DFT results

With PBEsol, we obtain for the (010) surface of potassium sodium zinc oxide (KNaZnO2) [C2/c, #15] (slab thickness = 9.6 Å) an ionization energy of 2.52 eV. With PBEsol, we obtain for CdHg2SeTe2(010) [Cmc21, #36] (slab thickness = 11.7 Å) an ionization energy of 5.10 eV.